DFT results

Al₂Co₈MoNb [P3m1, no. 156] by PBEsol -> mean atomic volume 11.7 A^3/atom
Ca₄GeTeSe₄ [I4/m, no. 87] by r2SCAN -> mean atomic volume 26.8 A^3/atom
Al₅Co₄Ru [Cmmm, no. 65], -1.6% equibiaxial strain in (001) by r2SCAN -> mean atomic volume 11.5 A^3/atom
InTa₂ [I4/mmm, no. 139] by PBEsol -> mean atomic volume 18.7 A^3/atom